First-principles data

r2SCAN meta-GGA gives Ti₄VPd₃ in P4/mmm a magnetic moment of 0.00 μ_B/atom.
r2SCAN meta-GGA predicts that Ba₃Ga₂Si₄ in C2/m has a mean Ba Bader volume of 28.3 Å³, a mean Ga Bader volume of 23.1 Å³ and a mean Si Bader volume of 25.9 Å³.
r²SCAN+U gives AcNiTcO6 in P312 a volume of 13.7 Å^3/atom.
r²SCAN+rVV10 gives C₈H₁₈Si₂ in P2₁/c a shear modulus G of 4.4 GPa, a tensile modulus of 11.2 GPa, a transverse contraction ratio of 0.28, a crystallographic density D_x of 1.02 g/cm3, a K of 8.5 GPa and an A_U of 0.61.